First-principles data

The (110) surface of fluorite-type PtAl2 in Fm-3m (12.5 Å film) was studied in PBEsol, where its work function φ equals 4.62 eV.
The (010) surface plane of silver selenide (AgSe) in C2/c (6.2 Å thick) was studied in PBEsol, where its work function φ equals 4.98 eV.
The (001) surface plane of TiGeSi in C2/c (10.9 Å thick) was studied in PBE, where its work function φ equals 3.92 eV.
Within PBE, the (001) surface plane of pyrite-type platinum dibismuthide (13.7 Å thick) is found to have a work function φ of 4.07 eV.
Within PBEsol, the (100) surface plane of ε-Au3In (9.4 Å thick) is found to have a work function φ of 4.92 eV.
Within PBE+D3(BJ), a 2D sheet of Zr2Sn2SSe7 in Cm (1-layer-thick film) is found to have a work function φ of 5.83 eV.
The (100) surface plane of lanthanum scandium antimonide (LaScSb) in I4/mmm (4.5 Å thick) was studied in PBE, where its work function φ equals 2.35 eV.
Within PBEsol, the (110) surface of L10 TiGa in P4/mmm (15.7 Å film) is found to have a work function φ of 4.10 eV.